Computed values

NbTa5 in Cmmm | r²SCAN+rVV10 | theoretical band gap Eg 0.00 eV
cubic perovskite CsHgF3 in Pm-3m, cubic, (111) plane strained biaxially by -3.6% | DFT-r2SCAN (remark: doubtful) | theoretical band gap Eg 1.16 eV